Calculated properties

Hg2GeSe4(001) deposited on ZnAl2O4(100) by r²SCAN+rVV10 → shortest interatomic distance across the interface 2.23 Å
Ti2AlC(0001) deposited on MgSe2(100) by r²SCAN+rVV10 → shortest interatomic distance across the interface 2.42 Å, interface dipole 0.746 eV
Ru(0001) bonded to rutile-type TiO2(101) by r²SCAN+rVV10 → interfacial separation 1.76 Å
C2/c Y2MoO6(100) on Fm-3m HgF2(100) by r²SCAN+rVV10 with HSE06 band edges → ΔEv (Y2MoO6 relative to HgF2) 1.30 eV, ΔEc (Y2MoO6 relative to HgF2) 2.14 eV